{"compound": "4H-silicon carbide", "space_group": "P6_3mc, hexagonal", "system": "pair made of C-site F and Si-site P, lowest-energy structure taken separately for each charge", "method": "HSE06 hybrid DFT", "remark": "it may have changed its form; not checked against measurements", "CTL (+2/+1) referenced to the valence band edge, -2% in-plane biaxial strain on (001) [eV]": 1.954}
{"compound": "zinc-blende Si0.5Ge0.5", "space_group": "F-43m, cubic", "system": "Si-site Cu, atomically ordered alloy, global-minimum geometry for each charge state q", "method": "DD-r2SCAN", "remark": "not checked against measurements", "relaxation volume at charge -2, Fermi level at the top of the valence band [Å3]": -0.9, "defect relaxation volume in charge state -2 at EF = E_CBM [Å3]": 4.4, "lowest (most negative or least positive) strain derivative of the formation energy among defect orientations, (001) biaxial tension, charge state -2, Fermi level at the valence band maximum [meV/%]": -65, "biaxial strain coefficient of the defect formation energy ((001) plane, tensile positive), highest value over all orientations, charge state -2, Fermi energy at the valence-band edge [meV/%]": 42, "rate of change of the formation energy with uniaxial-stress tensile strain along [110], q = -2, Fermi energy at the valence band edge, lowest value over orientations [meV/%]": -32, "upper limit over orientations of the formation energy vs. tensile strain slope, uniaxial stress along [110], charge -2, Fermi energy at the valence band edge [meV/%]": 20}
{"compound": "Al3Sc", "space_group": "Pm-3m", "system": "free-standing 0.61 nm thick (100) film, 3 atomic layers, both faces Al-terminated, with 6 F atoms/nm² adsorbed in an ordered layer on the top face, 300 K, current along [010]", "method": "PBEsol on rescaled r2SCAN geometries", "remark": "not checked against measurements", "Sharvin conductance per unit width with EF shifted by -0.2 eV [G₀/nm]": 4.69, "Sharvin conductance per unit width with EF shifted by -0.1 eV [G₀/nm]": 4.92, "Sharvin conductance per unit width with EF shifted by +0.1 eV [G₀/nm]": 5.82, "Sharvin conductance per unit width with EF shifted by +0.2 eV [G₀/nm]": 5.22}
{"compound": "clean Co(0001)", "system": "etch step CHF3(g) → CHF2 (on 2 Co) + F (on 3 Co) (CHF3 breaking its C-F bond), cell area 0.84 nm²", "method": "rev-vdW-DF2//r2SCAN+rVV10", "remark": "not checked against measurements", "pre-reaction adsorption energy, negative for a bound state [eV]": -0.15, "reaction energy relative to the separated reactants [eV]": -0.35}
{"compound": "amorphous Ga-Zn-O with Ga:Zn = 2:1", "system": "Ga atom (bonded to 5 O at 1.85 to 1.99 Å), defect-free quenched configuration #2", "method": "r2SCAN with semicore states", "remark": "such values missed their lab check; a learned potential made the glass", "⁷¹Ga quadrupolar coupling constant C_Q [MHz]": 20.3}
{"compound": "α-quartz SiO2", "space_group": "P3221", "system": "Te on O's site, charge 0", "method": "r2SCAN meta-GGA", "remark": "such values missed their lab check", "ΔEB(O 1s) w.r.t. perfect bulk (initial-state approx., 1 atom, 3.0 Å from defect center) [eV]": -0.03, "initial-state O 1s BE shift vs. the perfect crystal (avg. of 2 atoms, 3.1 Å from defect center) [eV]": 0.01, "oxygen 1s initial-state core-level shift (CLS) in binding energy with respect to the pristine crystal, for the one atom with the lower value among 2 inequivalent types 3.2 Å from the center of the defect [eV]": -0.07, "oxygen 1s initial-state chemical shift in binding energy, referenced to the perfect lattice and averaged over the 2 atoms in the higher-valued of 2 distinct sets lying 3.2 Å from the centre of the defect [eV]": 0.10, "initial-state O 1s core-level binding energy shift relative to the pristine crystal, averaged over 2 atoms at 3.3 Å from the defect center (lower value of 2 inequivalent site types at that distance) [eV]": -0.10, "initial-state O 1s core-level binding energy shift relative to the pristine crystal for an atom 3.3 Å from the defect center (higher value of 2 inequivalent site types at that distance) [eV]": -0.06}
{"compound": "β-Si3N4(0001) with NH2 and NH coverages of 6.0 and 6.0 nm⁻²", "system": "band of the C-H stretch of CH3 bonded to N (the 2nd highest in wavenumber of 3 such; 3 modes per cell) at the reacting site after the step N-H* + SiMe2(NMe2)2 → N-SiMe(NMe2)2* + CH4, simulation cell of 1.5 nm²", "method": "r2SCAN+rVV10", "remark": "the product may have lower forms", "mean length of the bonds involved in the stretch [Å]": 1.100, "longitudinal Cartesian force constant between the bonded atoms [eV/Å²]": 27.6}
{"compound": "indium phosphide", "system": "In monovacancy, charge 0, spin 1/2, about Cs symmetry, nucleus: In with 4 P at 2.56 to 2.57 Å, 4.36 Å from the atom with the most spin, mean of 2 alike", "method": "DD-PBE0 on HSE06 geometries", "remark": "a lower, rearranged state exists; the state is in doubt", "Voronoi atomic spin population ρ [electrons]": 0.021}
{"compound": "amorphous In-Zn-O with In:Zn = 2:1", "system": "O atom (bonded to 2 In and 1 Zn; 1.73 Å from the defect) at interstitial H (charge +1; as a hydroxyl; nearest metals Zn at 2.4 Å, In at 2.7 Å, In at 2.7 Å, Zn at 2.8 Å and In at 2.9 Å)", "method": "LAK on r2SCAN geometries", "remark": "such values missed their lab check; a learned potential made the glass; includes a lasting rearrangement of the glass", "¹⁷O quadrupole coupling constant (C_Q) [MHz]": 1.90}
{"compound": "Si(100)(2×1)-H, one H atop each dimer atom", "system": "etch step (*Si)2(*SiH)SiF + HF(g) → (*Si)2SiF2 + *SiH2 (HF breaking the Si-Si dimer bond), cell area 1.18 nm²", "method": "r2SCAN+rVV10", "Si-F distance of the newly formed bond in the product [Å]": 1.60, "Si-H distance of the newly formed bond in the product [Å]": 1.48}
{"compound": "Hf0.5Zr0.5O2:Y (Pca2₁, 6.25% cation-site substitution, 1.56% of O sites vacant for charge balance)", "system": "polar-phase (111) in-plane lattice, ε∥ = +1%, this phase in its lowest-energy epitaxial orientation, single quasirandom Hf15Zr15Y2O63 supercell", "method": "DFT (PBEsol)", "remark": "not checked against measurements", "shortest lattice parameter of the pseudocubic cell [Å]": 5.071, "intermediate edge length of the pseudocubic cell [Å]": 5.105, "length of the longest pseudocubic cell edge [Å]": 5.270}
{"compound": "c-boron nitride", "system": "N-site C, charge 0, spin 1/2, about C3v symmetry, nucleus: C with 4 B at 1.56 to 1.74 Å, part of the defect and with the most spin", "method": "HSE06 hybrid DFT", "smallest-magnitude principal value of the ¹³C hyperfine tensor [MHz]": -31.0, "intermediate-magnitude principal value of the ¹³C hyperfine tensor [MHz]": -31.0, "A(¹³C) principal value (largest in magnitude) [MHz]": 100, "part of the ¹³C hyperfine constant a_iso due to core-electron spin polarization [MHz]": -48.1}
{"compound": "zinc-blende BP", "space_group": "F-43m", "system": "Sb on P's site, neutral, 1e20 defects/cm³", "method": "HSE06 (partly with r2SCAN force constants) + T-matrix and Boltzmann transport", "remark": "the same calculation in r2SCAN missed its lab check", "lattice thermal conductivity κL at 200 K [W/mK]": 243, "lattice thermal conductivity κL at 400 K [W/mK]": 128, "lattice thermal conductivity κL at 600 K [W/mK]": 92.6}
{"compound": "HF-induced splitting of Si(OH)3-OSiH3 (SiO2 model cluster) at its Si–O bond under aqueous conditions", "system": "no further explicit waters, etchant at 1 mol/L, associative path", "method": "ωB97M-V/C-PCM//B3LYP-D4", "remark": "this method missed its lab check", "free energy of the pre-reaction complex with respect to the isolated reactants at 25 °C [kJ mol⁻¹]": 7.4, "ΔG‡(TS1) vs. separated reactants (Si–F formation + H transfer, 25 °C) [kJ mol⁻¹]": 101.2, "ΔGIM relative to the sum of the isolated reactants (adduct intermediate, T = 25 °C) [kJ mol⁻¹]": 9.9, "ΔG_TS2 (Si-O breaking + H transfer, T = 25 °C, relative to the free reactants) [kJ mol⁻¹]": 95.4, "free energy of the product complex with respect to the isolated reactants at 25 °C [kJ mol⁻¹]": -3.5}
{"compound": "Ge-substituted Pca2₁ Hf0.25Zr0.75O2, 3.12% of cation sites", "system": "fully relaxed, single Zr24Hf7GeO64 SQS", "method": "DFT (PBEsol)", "remark": "not checked against measurements", "calculated band gap Eg (counting any defect levels) [eV]": 3.7}
{"compound": "iron", "space_group": "Im-3m, cubic", "system": "stretched along [111], otherwise unconstrained", "method": "DFT (PBEsol)", "lowest normal-mode frequency of a small supercell at tensile strain ε = 15% (centre-of-mass translations omitted, negative for an unstable mode) [THz]": 4.03, "lowest normal-mode frequency of a small supercell at tensile strain ε = 22.5% (centre-of-mass translations omitted, negative for an unstable mode) [THz]": 3.20}
{"compound": "reaction Hhfac* → hfac* + H* on Cu(111)", "system": "Hhfac: hexafluoroacetylacetone (enol), hfac: hexafluoroacetylacetonate", "method": "harmonic transition-state theory on optB88-vdW//rev-vdW-DF2", "remark": "the same calculation in rev-vdW-DF2 missed its lab check on barriers", "log10(kf/s⁻¹) at 200 °C": 6.4, "log10(kf/s⁻¹) at 300 °C": 7.6, "log10(kf/s⁻¹) at 400 °C": 8.4, "common logarithm of the rate constant of the back reaction in s⁻¹ per site, at 300 °C and unit coverages": 5.8, "log10 of the probability of reaction per surface impingement from the gas at 300 °C": -4.3}
{"compound": "amorphous Al2O3 with 7.2 OH per 100 Å² of surface", "system": "reaction O-H* + Ru(C6H6)(chd) → O-Ru(C6H6)(chd·H)* (Ru(C6H6)(chd) = (benzene)(1,3-cyclohexadiene)ruthenium), 1.11 nm² slab cell, gas phase at 10 Pa", "method": "transition-state theory on ωB97M-V//r2SCAN+rVV10", "remark": "r2SCAN+rVV10 missed its lab check on sticking probabilities; a lower path may exist; includes a surface proton's move; one patch of a glass that a learned potential made; other bonds change too; the product can fall back, so it assumes a further step that takes 1 s; the slab has a lower form", "log10(net TOF / s⁻¹) at 150 °C, without competing reactions": -5.2, "log10(net TOF / s⁻¹) at 250 °C, without competing reactions": -7.1, "log10(net TOF / s⁻¹) at 350 °C, without competing reactions": -8.4, "log10(net TOF / s⁻¹) at 450 °C, without competing reactions": -9.4}
{"compound": "Al(CH3)3 on the (111) surface of nickel", "method": "rev-vdW-DF2", "remark": "some starts fell apart, so it may be short-lived", "shortest Al–Ni bond length between adsorbate and surface [Å]": 2.37, "shortest C–Ni bond length between adsorbate and surface [Å]": 2.07, "maximum Al-C bond length within the adsorbate [Å]": 2.23}
{"compound": "gaseous GeF(OH)", "system": "name: fluoro(hydroxo)germanium", "method": "ωB97M-V//ωB97X-D3(BJ)", "remark": "not checked against measurements", "first vertical ionization energy [eV]": 11.15, "ionization energy (adiabatic) [eV]": 10.59, "electron affinity (vertical) [eV]": 0.12, "EA (adiabatic) [eV]": 0.35, "VDE of the anion [eV]": 0.51}
{"compound": "CCHC(O)CHC(a) → CCHCO(a) + CHC(a) on the ruthenium (0001) surface", "method": "rev-vdW-DF2", "remark": "not checked against measurements", "ΔE_rxn (species adsorbed separately) [eV]": 0.15}
{"compound": "gaseous Mn(OH)(CO)3", "system": "name: tricarbonyl(hydroxo)manganese", "method": "B2GP-PLYP-D3(BJ)//ωB97X-D3(BJ)", "remark": "not checked against measurements", "ionization energy (adiabatic) [eV]": 7.93}
{"compound": "reaction Mo((CH3)3CN)2* → Mo(CH3C(CH2)(CH3)N)((CH3)3CN)* + H* on Si-terminated Mo3Si(110)", "method": "rev-vdW-DF2", "length of the breaking C-H bond in the transition state [Å]": 1.67, "abs(ν_imag) at the TS, rigid slab [1/cm]": 478, "net Bader charge on the adsorbate in the activated complex [e]": -1.19, "change in forward activation energy on including zero-point energy [eV]": -0.15}
{"compound": "gas-phase CF2I2 fragmenting into CF2I and atomic iodine", "method": "ωB97M-V//ωB97X-D3(BJ)", "remark": "not checked against measurements", "energy required to break the bond at T = 0 K [eV]": 1.97}
{"compound": "gas-phase reaction Sn(OtBu)4 + HF → SnF(OtBu)3 + tBuOH", "method": "PBE0-D3(BJ)", "remark": "not checked against measurements", "ΔH_298K for the reaction [kJ mol⁻¹]": -23.8, "ΔS of reaction at T = 298 K and p = 1 bar [J/(mol K)]": 53}
{"compound": "the reaction Ir(CH2CHCHCH2)* → Ir* + CH2CHCHCH2* on Ir(211)", "method": "rev-vdW-DF2", "remark": "this method missed its lab check; the barrier may be too low, as DFT didn't follow the whole path; the saddle is mainly another motion than the bond's breaking", "activation barrier relative to the adsorbed reactant [eV]": 0.88}
{"compound": "a-InGaZnO (In:Ga:Zn = 1:2:1)", "system": "In atom (neighbours O at 2.10, 2.10, 2.10, 2.13 and 2.22 Å; nearest metal Ga at 2.99 Å), defect-free quenched configuration #2", "method": "r2SCAN ΔSCF", "remark": "not checked against measurements; a learned potential made the glass", "In 3d core-level shift (CLS) from the mean In binding energy in the pristine film [eV]": 0.16}
{"compound": "a-InGaZnO (In:Ga:Zn = 2:1:2) with one O atom replaced by Cl", "system": "fourfold-coordinated O site, originally 1.94 Å from Ga, 1.98 and 1.99 Å from two Zn, 2.22 Å from In, Fermi level at the bottom of the conduction band, ½Cl2 and ½O2 as references", "method": "HSE06 (relaxed in HSE06)", "remark": "a learned potential made the glass; not checked against measurements; one site in one model; includes a lasting rearrangement of the glass", "energy required to form the defect in charge state -1 [eV]": 3.69}
{"compound": "monoclinic zirconium dioxide", "space_group": "P2_1/c, monoclinic", "system": "O-site Cl, charge +2, spin 1/2, on the O site with 3 Zr at a mean 2.09 Å, about C1 symmetry, nucleus: O with 3 Zr at 2.15 to 2.33 Å and 1 Cl at 2.40 Å, with the most spin", "method": "r2SCAN on HSE06 geometries", "remark": "this charge is never the stable one", "¹⁷O quadrupole coupling constant [MHz]": -11.0, "Voronoi atomic spin population ρ [electrons]": 0.656}
{"compound": "Al(CH3)3(a) → Al(CH3)2(a) + CH3(a) on the tungsten (110) surface", "method": "RPBE//rev-vdW-DF2", "remark": "the saddle is mainly another motion than the bond's breaking; the top lies below the separated reactants or products", "activation barrier relative to the adsorbed reactant [eV]": -0.02, "transition-state energy referenced to the vapour-phase reactant [eV]": -0.63}
{"compound": "the aqueous conversion of [Sc(C2H5NO2)(OH)(H2O)4]²⁺ (pentagonal bipyramidal, singlet, ligand bound by 2 carboxyl O, protonated at amine N) to [Sc(C2H5NO2)(OH)(H2O)5]²⁺ (capped trigonal prismatic, singlet, ligand bound by 1 carboxyl O, protonated at amine N)", "system": "balanced by liquid water; ligand, in any protonation state: glycinate", "method": "ωB97M-V/SMD//B3LYP-D4 with 12 explicit outer waters and a learned potential's vibrations", "remark": "not checked against measurements; unsure by about 10 kJ/mol", "standard free energy change ΔG° at 25 °C [kJ mol⁻¹]": 3.0}
{"compound": "vapor-phase conversion of PtCl2(CO)2 to Pt(N(CH3)2)Cl(CO)2 by ligand exchange with SiH3N(CH3)2 (byproduct SiH3Cl)", "method": "transition-state theory with Eckart tunneling on PW6B95-D3(BJ)//ωB97X-D3(BJ)", "remark": "not checked against measurements", "log10 of the high-pressure-limit rate constant (cm³ molecule⁻¹ s⁻¹) at 100 °C": -23.7, "log10 of the high-pressure-limit rate constant (cm³ molecule⁻¹ s⁻¹) at 200 °C": -22.2, "log10 of the high-pressure-limit rate constant (cm³ molecule⁻¹ s⁻¹) at 300 °C": -21.2, "log10 of the high-pressure-limit rate constant (cm³ molecule⁻¹ s⁻¹) at 400 °C": -20.5}